DFT results

ZnRu6Ti5 (C2/m), Mn_Ti center (site 2 of 3), 1 in 10 | hybrid DFT (HSE06) (remark: doubtful: it includes the strain energy of another functional's geometry) | substitutional energy: 2.15 eV
Mg3CdZn4S8 (P3m1), Bi substituting for Mg (site 1 of 3), 1 in 9 | DFT (r2SCAN) | substitutional energy: 4.53 eV
CoTi4Zr (P4/mmm), Ta_Zr center, 1 in 4 | MACE-MPA-0 (machine-learned potential) | substitutional energy: 0.24 eV
Ga6N3P2As (Pm), B substituting for Ga (site 4 of 6), 1 in 12 | DFT (PBEsol) | substitutional energy: 0.49 eV
hexagonal close-packed Ti, Pd_Ti center, 1 in 36 | DFT (r2SCAN) | substitutional energy: -0.76 eV
Mg2Sc3Hf (P4/mmm), In substituting for Mg, 1 in 8 | DFT (PBEsol) | substitutional energy: -1.15 eV
TiHf3Se4Te4 (P3m1), Sc_Hf center (next to 3 Se and 3 Te), 1 in 9 | HSE06+D3(BJ) (remark: doubtful: it includes the strain energy of another functional's geometry) | substitutional energy: -0.50 eV
RhMoNbTa (F-43m), Ir_Rh center, 1 in 8 | MS-B86bl (remark: doubtful: it includes the strain energy of another functional's geometry) | substitutional energy: -0.30 eV
Cu2AgPS4 (Pmn2_1), Sb_P center, 1 in 4 | r2SCAN+D3(BJ) | substitutional energy: 0.92 eV
HfZrTiN3 (P-6m2), C substituting for N (next to 3 Hf, 2 N and 3 Ti), 1 in 24 | MACE-MPA-0 (machine-learned potential) | substitutional energy: 1.64 eV
SnTaSSe3 (P3m1), Cl_S center, 1 in 4 | rev-vdW-DF2 | substitutional energy: -0.52 eV
ZnIrYLa (F-43m), Lu_La center, 1 in 8 | PET-OMat-S (machine-learned potential) | substitutional energy: -0.48 eV